Pt2Ni6Ge3Si5 [Pm, #6], neutral V_Si defect (site 4 of 5), 32-atom cell; DFT-HSE06; N(E) within ~0.4 eV of E_F: 0.217 states/eV per atom
Ni3Au2CuSn6 [P-3m1, #164], neutral V_Ni defect (next to 2 Au and 6 Sn), 36-atom cell; DFT-HSE06; N(E) within ~0.4 eV of E_F: 0.328 states/eV per atom
A15 V3Pd; DFT-PBEsol; N(E) within ~0.4 eV of E_F: 1.339 states/eV per atom
MgZrPdIn [F-43m, #216]; DFT (LDA); N(E) within ~0.4 eV of E_F: 0.424 states/eV per atom
Sr3PtSn3 [P-1], neutral Sr vacancy (15-fold site), 28-atom cell; DFT-r2SCAN; N(E) within ~0.4 eV of E_F: 0.435 states/eV per atom
SnPtS2Te2 [P3m1, #156]; DFT (LDA); N(E) within ~0.4 eV of E_F: 0.305 states/eV per atom
Co2B [I4/mcm, #140], P_B defect, 25% P; DFT-r2SCAN; N(E) within ~0.4 eV of E_F: 0.757 states/eV per atom; electron spin polarization in an energy window around E_F: -65.09 %; net spin magnetization integrated over the cell: 9.723 μ_B; maximum local spin moment: 1.321 μ_B
TaWIr6 [P4/mmm], neutral Ir-on-Ta antisite, 32-atom cell; DFT-HSE06; N(E) within ~0.4 eV of E_F: 0.373 states/eV per atom